With r²SCAN, we obtain for the Cu-decorated (11-21)[1-100] symmetric tilt grain boundary in hcp Ru (1.19 solutes per nm² of boundary) (remark: this method missed its lab check) a segregation energy from its most stable site in bulk Ru (negative if bound) (most stable site) of -0.54 eV.